crystal	space group	method	result
silver bismuth sulfide (Ag2BiS3)	P-1	DFT-r2SCAN	ρλ figure of merit along the worst transport axis 67.0 ×10⁻¹⁶ Ω m²
Hf	Fmm2	DFT-r2SCAN	ρλ figure of merit along the worst transport axis 13.5 ×10⁻¹⁶ Ω m²; transport spin polarization -5 %
Ni-Pd-Ga compound NiPd5Ga2	Pbam	DFT-r2SCAN	ρλ figure of merit along the worst transport axis 19.3 ×10⁻¹⁶ Ω m²; transport spin polarization 38 %
Ta-V-Sn compound TaVSn	I4mm	DFT-r2SCAN	ρλ figure of merit along the worst transport axis 19.9 ×10⁻¹⁶ Ω m²
Ba2PdZn3Ga4	P-4m2	DFT-r2SCAN	ρλ figure of merit along the worst transport axis 36.2 ×10⁻¹⁶ Ω m²
La3YSb2	Immm	r2SCAN+rVV10	ρλ figure of merit along the worst transport axis 42.7 ×10⁻¹⁶ Ω m²; transport spin polarization 48 %
terbium iridium boride (TbIr3B2)	P6/mmm	DFT-r2SCAN	ρλ figure of merit along the worst transport axis 25.6 ×10⁻¹⁶ Ω m²
YScPd2	P4/mmm	DFT-r2SCAN	ρλ figure of merit along the worst transport axis 9.49 ×10⁻¹⁶ Ω m²
Y-Fe-Al compound Y2Fe15Al2	R-3m	DFT-r2SCAN	ρλ figure of merit along the worst transport axis 18.5 ×10⁻¹⁶ Ω m²; transport spin polarization 67 %
Pr-Cr-Al compound PrCr4Al8	I4/mmm	DFT-r2SCAN	ρλ figure of merit along the worst transport axis 58.3 ×10⁻¹⁶ Ω m²
WFeB	P-62m	DFT-r2SCAN	ρλ figure of merit along the worst transport axis 37.6 ×10⁻¹⁶ Ω m²
SrZn5	Cmcm	DFT-r2SCAN	ρλ figure of merit along the worst transport axis 17.6 ×10⁻¹⁶ Ω m²
ZrNb2Ru3	P4/mmm	DFT-r2SCAN	ρλ figure of merit along the worst transport axis 12.3 ×10⁻¹⁶ Ω m²; transport spin polarization 6 %
Sc-Zr-Pd-Ga compound ScZrPd4Ga2	P-6m2	DFT-r2SCAN	ρλ figure of merit along the worst transport axis 19.7 ×10⁻¹⁶ Ω m²
Sr-Pt-Al compound Sr2Pt3Al5	Cmc2_1	DFT-r2SCAN	ρλ figure of merit along the worst transport axis 48.1 ×10⁻¹⁶ Ω m²
MgRh4Zn2In	P4/mmm	DFT-r2SCAN	ρλ figure of merit along the worst transport axis 9.82 ×10⁻¹⁶ Ω m²
V6Mo5Ir	Immm	DFT-r2SCAN	ρλ figure of merit along the worst transport axis 9.73 ×10⁻¹⁶ Ω m²
NiRuRh6	P4/mmm	DFT-r2SCAN	ρλ figure of merit along the worst transport axis 8.22 ×10⁻¹⁶ Ω m²
Mg-Au compound MgAu3	I4/mmm	DFT-r2SCAN	ρλ figure of merit along the worst transport axis 17.9 ×10⁻¹⁶ Ω m²
ZrTi3	Cmcm	DFT-r2SCAN	ρλ figure of merit along the worst transport axis 15.5 ×10⁻¹⁶ Ω m²
Sr-Ag-Ga compound SrAgGa6	P4/mmm	DFT-r2SCAN	ρλ figure of merit along the worst transport axis 33.1 ×10⁻¹⁶ Ω m²
Tl2Mn3Te6	C2/m	r2SCAN+rVV10	ρλ figure of merit along the worst transport axis 35.4 ×10⁻¹⁶ Ω m²; transport spin polarization 79 %
magnesium rhodium germanide (Mg8RhGe2)	C2/m	DFT-r2SCAN	ρλ figure of merit along the worst transport axis 56.1 ×10⁻¹⁶ Ω m²
terbium osmium silicide (Tb2Os3Si5)	P4/mnc	DFT-r2SCAN	ρλ figure of merit along the worst transport axis 63.6 ×10⁻¹⁶ Ω m²